Computed values

Crystal, Symmetry, Case, Theory, Remark, Result, observed
HfGeSi₄N₈, "Pm, No. 6", -, GFN1-xTB (tight binding), doubtful, electron effective mass m* 6.87 m_0, -
Ru3NiCuAl3, Amm2, -, MACE-MPA-0 (machine-learned potential), -, volume 13.1 Å³ per atom, -
Ge₃Si₃N₈, "R3̄m, No. 166", -, DFT (PBEsol), -, min. optical phonon freq. at Γ (imag. as negative) 218.8 cm-1; direction-averaged optical dielectric constant 5.989; long-wavelength refractive index n_∞ averaged over polarisation directions 2.447; n_e − n_o 0.046, -
beta-titanium, -, -, DFT (PBE), -, density of electronic states g(E) within roughly 0.2 eV on either side of the Fermi level 2.316 states/eV per atom; mean Fermi speed 2.934 10⁵ m/s, -
RuAl, R-3m, -, DFT (PBEsol), -, "density 7.715 g/cm^3; ⟨d_NN⟩ 2.562 Å; length of lattice vector a 2.845 Å; cell parameter along the c axis 11.79 Å; ⟨d_NN⟩ (Ru site, 12-fold coordination) 2.704 Å", "RuAl (CsCl type (B2), Pm-3m): density 7.87 g/cm³ (theoretical density)"
PbSrNb2O6, I-42m, -, DFT (r2SCAN), -, volume 13.2 Å³ per atom, -
Mo₃WSe₈, "Imm2, No. 44", -, DFT (LDA), doubtful: it includes the strain energy of another functional's geometry, E_form -0.68 eV atom⁻¹, -
ScCu₂InS₄, "I4̄, No. 82", ε_biax = +0.75% in the (100) plane, DFT (PBEsol), -, cell parameter along the c axis 11.19 Å; density 4.174 g/cm^3; ⟨d_NN⟩ 2.336 Å; d_min(S–first shell) 2.293 Å; first-shell S bond distance (max.) 2.476 Å; ε_zz (z normal to the (100) plane) -1.159 %, -
RhCo₂Ni, "Pmm2, No. 25", -, PET-OMat-S (machine-learned potential), -, B_0 154 GPa, -
GeSi₂O₆, "C2, No. 5", under uniaxial strain of +2% in the [001] direction, HSE06@PBE, -, calculated smallest direct gap 6.821 eV, -
Ba₂TiSnO₆, "Pmm2, No. 25", under 12 GPa pressure, revPBE, -, calculated smallest direct gap 2.628 eV, -
L12 PdAu3, Pm-3m, -, AM05, -, B_0 181 GPa, -
bismuth telluride chloride, "P6₃mc, No. 186", ε_biax = +2% in the (0001) plane, revPBE+D3(BJ), without LO-TO splitting, highest Γ-point phonon frequency 198 cm-1, -
CuAu-type InGaAs₂, -, -, PET-MAD-S 1.6 (machine-learned potential), -, min. optical phonon freq. at Γ (imag. as negative) 66.55 cm-1, -
BaSr₂Sn₃O₉, "P4/mmm, No. 123", under uniaxial strain of +0.8% in the [110] direction, rigid-ion Morse (force field), -, E_strain 0.623 meV atom⁻¹; longitudinal stress in uniaxial tension (+) or compression (−) 1.823 GPa, -
YIn₂Ga₉N₁₂, "P1, No. 1", "+3% (010) biaxial strain, out-of-plane dimension fixed", DFT (PBE), -, electron effective mass m* 0.10 m_0, -
sodium lanthanum disulfide, "R3̄m, No. 166", -, HSE06@PBE, -, calculated E_g 3.55 eV, -
AlNbN2Br2, Pm, -, PBE0@PBE, -, calculated E_g 3.04 eV, -
CuAl₃, "I4/mmm, No. 139", -, WC, -, density of electronic states g(E) within roughly 0.2 eV on either side of the Fermi level 0.341 states/eV per atom; mean Fermi speed 12.77 10⁵ m/s, -
SnSi₅, "P3m1, No. 156", -, PET-OMAD-S (machine-learned potential), -, E_form 0.10 eV atom⁻¹, -
VFe2Si, Fm-3m, -, SCAN, -, density of electronic states g(E) within roughly 0.2 eV on either side of the Fermi level 0.748 states/eV per atom; mean Fermi speed 1.700 10⁵ m/s; spin polarization near the Fermi level 88.46 %; maximum site-projected spin moment 0.690 μ_B, -
PtPd₂NiSi₄, "Pm, No. 6", -, SevenNet-l3i5 (machine-learned potential), -, B_0 151 GPa, -
cadmium(II) sulfide, "P6₃mc, No. 186", "[112̄0], [11̄00] shear strain component = +1.2%", DFT (LDA), -, electron effective mass m* 0.08 m_0, "unstrained CdS (wurtzite, zincblende): electron mass 0.21 m_e (300 K)"
FeSi-type ruthenium monosilicide, -, -, DFT (PBEsol), doubtful: the gap is so narrow that the bands may be inverted, hole effective mass (harmonic mean over directions) 1.451 m_0, -